Relaxed structures from a DFT study of the gas-phase ligand exchange Mo(CH3)F5 + Al(CH3)3 → Mo(CH3)2F4 + Al(CH3)2F

They can include metastable forms and fragments. Learned potentials proposed many of the starting structures.

The products' complex (1 Al, 4 C, 5 F, 12 H and 1 Mo atoms, singlet), relaxed in ωB97X-D3(BJ):
23
pbc="F F F"
Mo -1.223 0.633 -0.444
C -0.899 1.258 -2.422
H -1.311 2.272 -2.519
H -1.465 0.542 -3.037
H 0.174 1.224 -2.632
F 0.476 -0.529 -1.048
F 0.172 1.843 -0.213
F -0.185 -0.206 1.237
F -2.916 1.117 -1
F -1.899 -1.065 -0.397
Al 1.201 -1.121 0.507
C -1.936 1.768 1.173
H -2.79 1.192 1.562
H -2.264 2.738 0.776
H -1.137 1.869 1.914
C 2.87 -0.192 0.863
H 3.199 -0.332 1.907
H 3.688 -0.563 0.221
H 2.776 0.892 0.687
C 0.909 -3.034 0.687
H -0.125 -3.315 0.431
H 1.102 -3.38 1.717
H 1.582 -3.61 0.029

The reactants' complex (1 Al, 4 C, 5 F, 12 H and 1 Mo atoms, singlet), relaxed in ωB97X-D3(BJ):
23
pbc="F F F"
Mo -1.632 -0.142 1.595
C -1.429 -1.822 0.352
H -0.385 -2.149 0.321
H -2.06 -2.527 0.923
H -1.839 -1.599 -0.638
F -2.772 -0.215 3.02
F -0.637 1.259 2.176
F -1.047 0.672 -0.082
F -0.625 -1.257 2.617
F -3.221 0.035 0.721
Al 0.844 0.615 -0.745
C 1.739 -0.326 0.755
H 1.663 0.148 1.746
H 1.558 -1.406 0.879
H 2.808 -0.243 0.475
C 1.189 2.54 -0.866
H 0.507 3.043 -1.574
H 2.217 2.74 -1.216
H 1.081 3.041 0.111
C 0.547 -0.443 -2.377
H 1.445 -0.415 -3.019
H 0.331 -1.509 -2.19
H -0.282 -0.039 -2.985
